{"compound": "fluorinated β-Ga2O3(010), with 11.6 F per nm²", "system": "ligand transfer F* + Hhfac → hfac* + HF, which hands hfac to a top Ga atom (originally bonded to 3 F and 2 O), 1.37 nm² cell", "method": "r²SCAN+rVV10", "remark": "not checked against measurements; the surface is metastable, as it has a lower form", "adsorption energy before reaction (negative if bound) [eV]": -1.50, "energy of reaction between the separated reactants and the separated products [eV]": -0.56, "reaction energy with products still adsorbed, relative to the separated reactants [eV]": -1.49, "energy change on desorption of the gaseous product [eV]": 0.93, "energy of reaction from isolated reactants to desorbed products, with the surface in its most stable structure found [eV]": -0.73}